| Formula | Case | Method | Remark | Ē(Cd p, CB) − E_VBM [eV] | Bottom of the Cd p level in the conduction band (above the valence band edge) [eV] | Maximum energy of the Cd p level in the conduction band, relative to the valence band maximum [eV] | Percentage filling of the Cd-p level within the conduction band [%] | Share on Cd of the Cd p level in the conduction band [%] |
|---|---|---|---|---|---|---|---|---|
| heavily Cd-doped 4H-SiC (P6_3mc) with 6.25% substitution on the C sublattice (3.0×10²¹ cm⁻³) | periodically repeated neutral dopants, h site coordinated by 4 Si, r2SCAN lattice constants of the pristine host, site symmetry 3m, no SOC | TASK on r2SCAN geometries | not checked against measurements; the structure may be peculiar to so small a cell; another form is close in energy, and other methods may prefer it | 3.48 | 2.75 | 4.11 | 0.0 | 32 |